Crystal; Case; Theory; Result
AlN (aluminum nitride); substitutional Pt impurity at the Al site (Pt_Al), charge +2, spin 1/2, about Cs symmetry, nucleus: Al with 4 N at 1.87 to 1.96 Å, 3.25 Å from the atom with the most spin, mean of 2 alike; DD-PBE0 on HSE06 geometries; "quadrupole coupling constant C_Q(²⁷Al) 5.77 MHz; net unpaired spin inside the atomic Voronoi polyhedron 0.003 electrons"
corundum (alumina); substitutional Cl impurity at the O site paired with a substitutional Zn impurity at the Al site (Cl_O–Zn_Al), charge +1, spin 1/2, about C1 symmetry, nucleus: Al with 6 O at 1.85 to 1.96 Å, 1.96 Å from the atom with the most spin; HSE06; "quadrupole coupling constant C_Q(²⁷Al) 4.62 MHz; asymmetry parameter η 0.74; net unpaired spin inside the atomic Voronoi polyhedron -0.005 electrons; s-orbital spin population in the atom's PAW sphere -0.002 electrons; local p-channel spin population (PAW-sphere projection) -0.003 electrons; integrated d spin density inside the atomic PAW sphere -0.001 electrons"